Calculated properties

Zn3BeSe4 [#6], +2.4% biaxial strain parallel to (010), zero out-of-plane strain by HSE06 → theoretical direct gap E_g,dir 2.595 eV